With counterpoise-corrected MP2/CBS with CCSD(T) correction for pairs, we obtain for the calculated (HF)3(HBr)(CH3SH) structure a nonadditive fraction of the interaction energy of 35.2 % and an energy required to remove the most loosely bound molecule of 24.5 kJ/mol. With HSE, we obtain for GaZn2AgS4 (space group I-4) a computed band gap of 2.49 eV. With GGA-PBEsol, we obtain for LaRhGe (space group Pnma) a D_calc of 8.70 g cm⁻³ and a D(EF) of 0.52 per eV per atom. With the Wannier-Mott model (on r²SCAN's masses and permittivity), we obtain for Tl3GaS3 (space group P-1) (remark: by the Wannier-Mott model) a computed exciton binding energy included in the optical gap of 0.04 eV. In the lab, LaSi2 (I41/amd) shows a formation enthalpy of -183 kJ/mol, or -0.633 eV/atom (298 K). Calculations on lanthanum disilicide (LaSi2) (space group P6/mmm) with GGA-PBE yield an enthalpy of formation of -0.64 eV atom⁻¹. With r²SCAN, we obtain for Ga5NiU (space group P4/mmm) an enthalpy of formation of -0.41 eV atom⁻¹. With VASP (PBE, rigid bands), we obtain for H|Ge2|Br at +0.18% strain with 21×10¹² electrons per cm² a bandgap Stark shift of -64 meV, a gate electrode voltage of 2.77 V and a capacitance equivalent thickness of 1.87 nm. With r²SCAN, we obtain for an interstitial hydrogen atom in Zn2Ni4Ca (space group P42/mnm) a binding energy for single-H insertion of 0.51 eV, a volume occupied by a single inserted H atom of 1.4 Å³ and a total magnetic moment of the cell with one extra H atom relative to the pristine cell of 0.00 Bohr magnetons.